Calculated properties

S-substitutional Ti in freestanding ML 1T-SnS2 / rev-vdW-DF2 (remark: the same atoms are lower as another defect; an unsure charge correction; its spin or shape changed in this method; such values missed their lab check) / (+2/+1) double donor level above the valence band: 0.33 eV / (+2/+1) double donor level below the conduction band: 1.15 eV / absolute (+2/+1) transition level (vacuum level = 0): -6.61 eV